{"compound": "La3Rh2Si4 (lanthanum rhodium silicide)", "space_group": "C2/m", "method": "r2SCAN", "ε_2^inter(3 eV)": 12, "ε_2^inter(5 eV)": 9.1}
{"compound": "intermetallic Ca5Al5Bi", "space_group": "P-6m2", "method": "r2SCAN", "ε_2^inter(0.5 eV)": 35, "ε_2^inter(0.75 eV)": 33, "ε_2^inter(1 eV)": 38, "ε_2^inter(1.25 eV)": 31, "ε_2^inter(1.5 eV)": 27, "ε_2^inter(2 eV)": 23}
{"compound": "intermetallic Sc3MgIr8", "space_group": "P3m1", "method": "r2SCAN", "ε_2^inter(0.5 eV)": 77, "ε_2^inter(0.75 eV)": 65, "ε_2^inter(1 eV)": 57, "ε_2^inter(1.25 eV)": 52, "ε_2^inter(1.5 eV)": 43, "ε_2^inter(2 eV)": 38}
{"compound": "intermetallic LaNi4Zn8", "space_group": "I4/mmm", "method": "r2SCAN", "ε_2^inter(3 eV)": 15, "ε_2^inter(5 eV)": 7.1}
{"compound": "intermetallic Mo2RuAl", "space_group": "Immm", "method": "r2SCAN", "ε_2^inter(3 eV)": 25, "ε_2^inter(5 eV)": 12}
{"compound": "intermetallic CaPt2InSn", "space_group": "P21/m", "method": "r2SCAN", "ε_2^inter(0.5 eV)": 73, "ε_2^inter(0.75 eV)": 53, "ε_2^inter(1 eV)": 39, "ε_2^inter(1.25 eV)": 30, "ε_2^inter(1.5 eV)": 24, "ε_2^inter(2 eV)": 14}
{"compound": "Mn6ZnGe6 (manganese zinc germanide)", "space_group": "P6/mmm", "method": "r2SCAN", "ε_2^inter(0.5 eV)": 56, "ε_2^inter(0.75 eV)": 33, "ε_2^inter(1 eV)": 27, "ε_2^inter(1.25 eV)": 22, "ε_2^inter(1.5 eV)": 20, "ε_2^inter(2 eV)": 25}
{"compound": "intermetallic Rh8In", "space_group": "I4/mmm", "method": "r2SCAN", "ε_2^inter(0.5 eV)": 232, "ε_2^inter(0.75 eV)": 118, "ε_2^inter(1 eV)": 79, "ε_2^inter(1.25 eV)": 63, "ε_2^inter(1.5 eV)": 45, "ε_2^inter(2 eV)": 28}